- Ca₇SnN₆ in Ibam: DFT (r2SCAN) heat of formation -0.88 eV per atom
- Cu₇AuP₁₆ in P1: DFT (r2SCAN) r2SCAN-calculated ε_inf 14.95
- Pt3Sb4Se2 in P31m, (0001) surface: r²SCAN+rVV10 ΔE_ads(CO) with the XC functional of this run -0.34 eV
- β-NaCaAlF₆: DFT (r2SCAN) bulk modulus K 65 GPa
- Sr₂ScCrAsO₃ in P4/nmm: DFT (r2SCAN) rigidity modulus 50 GPa, modulus of elasticity in tension 126 GPa
- Nb₄NiGa in P4/mcc, (102) face, non-spin-polarized: DFT (r2SCAN) γ_surf 2.57 J/m²
- Fe₅Al₆ in Immm: DFT (r2SCAN) minimum site-exchange energy of two unlike atoms 0.77 eV
- V5Ga2C3 in R-3m: DFT-PBEsol bulk modulus K 207 GPa